According to AM05, W2Mo2Si7Ge (space group I4mm) has a mean density of states in a window of roughly ±0.4 eV centred on EF of 0.135 states/eV per atom.
According to LDA, La2CuLiSi2 (space group Amm2) has a mean density of states in a window of roughly ±0.4 eV centred on EF of 0.440 states/eV per atom.
At the rev-vdW-DF2 level, ScBi5Ga2O2 (space group I4/mmm) shows a mean density of states in a window of roughly ±0.4 eV centred on EF of 0.551 states/eV per atom.
At the r2SCAN level, Rh3Pt3Au2Zn4 (space group I4/mmm) ([001] axis strained by -2.4%, remaining dimensions unchanged) shows a mean density of states in a window of roughly ±0.4 eV centred on EF of 0.618 states/eV per atom, a strain energy Es of 6.167 meV atom⁻¹ and a uniaxial stress (+ tensile, − compressive) of -5.829 GPa.